Calculated properties

HfTiGe4 [C2/m]
functional: HSE06 hybrid DFT
calculated band gap E_g: 0.00 eV

MgFeBi2O6 [R3], Ca_{Mg}, 1 out of 4
functional: r2SCAN meta-GGA
remark: doubtful: the cells may differ in a second way, such as a distortion that only some of them made, so their differences needn't come from the stated change
energy of substitution: -0.77 eV